Simulation summary

At the rev-vdW-DF2 level, a bilayer of α-In2Se3 (fourfold side up) on α-In2Se3 (fourfold side down) in AbBcA AcBbA stacking (under a normal load of 1 GPa, stacking sequence read from the bottom, uppercase = anion) (remark: not checked against measurements; a layer's own planes slip at some shifts, so it may keep its form only by symmetry; sensitive to the choice of valence shells) shows an energy (enthalpy) relative to AbBcA BaCcB stacking of 184.30 meV per unit cell and an interlayer distance between facing atomic planes of 3.593 Å.